compound	symmetry	functional	G_Hill [GPa]	VRH-averaged elastic modulus E [GPa]	elastic stiffness c11 [GPa]	elastic stiffness c12 [GPa]	elastic stiffness c13 [GPa]	elastic stiffness c33 [GPa]
Nb3Ti2CN4	P-6m2, #187	PET-OMat-S (machine-learned potential)	139.6	357.8	496.4	153.1	120.1	689.2